Simulation summary

According to optB88-vdW, trigonal Al₂LaO₆Sc (P3̄m1) (+1% uniaxial strain parallel to [112̄0]) has an energy relative to the unstrained cell of 0.442 meV/atom and a uniaxial stress, positive in tension of 1.170 GPa.
According to r²SCAN+rVV10, orthorhombic CdMn₃O₄ (Pmmm) (in the unit cell of Mg₃CdO₄) has a magnetic moment of 1.88 μB per atom.
At the PBEsol level, orthorhombic Co₆Ir₃MoNb₂ (Pmmm) (+1.2% (001) biaxial strain) shows a magnetic moment of 0.04 μB per atom.
According to MACE-MPA-0 (machine-learned potential), orthorhombic CoIrPt₄ (Cmmm) has a volume of 14.8 Å³ per atom.